Compound; Method; Shortest Ti-Si distance (adsorbate Ti, surface Si) [angstrom]; Nearest-neighbor distance from adsorbate Ti to surface Ti [angstrom]; Shortest O-Ti distance (adsorbate O, surface Ti) [angstrom]; Shortest C-Si distance (adsorbate C, surface Si) [angstrom]; Longest C-C bond length in the adsorbate [angstrom]; Maximum Ti–O bond distance in the adsorbate [angstrom]
Ti(CH3CH(CH3)O)3(CH3C(CH3)O) adsorbed on Si/Ti-terminated C54-TiSi2(131) (axes a < b < c); rev-vdW-DF2; 2.61; 3.02; 1.99; 1.95; 1.53; 2.10